{"compound": "monoclinic HfO2", "system": "complex formed by a S dopant on an O site and Cu at an interstitial site", "method": "PBE0", "remark": "the host may rearrange around S_O–Cu_i(+8); S_O–Cu_i(+8) may not be converged; the host may rearrange around S_O(+6); S_O(+6) may not be converged; a level of S_O–Cu_i may be missing", "pair binding energy (positive = bound) for S_{O}[6+] + Cu_{i}[2+] -> (S_{O}–Cu_{i})[8+] [eV]": -2.25}
{"compound": "monoclinic ZrO2", "space_group": "P21/c", "system": "complex formed by a C dopant on an O site and a Ti dopant on a Zr site", "method": "PBE0", "remark": "the host may rearrange around C_O(+4)", "pair binding energy (positive = bound) for C_{O}[4+] + Ti_{Zr}[0] -> (C_{O}–Ti_{Zr})[4+] [eV]": 1.07}